We ran r2SCAN meta-GGA on tungsten thallium silicide (W9Tl2Si16) (P1) (distant dopant pair) (remark: doubtful) and found that its E(pair) − E(isolated defects) is -0.380 eV.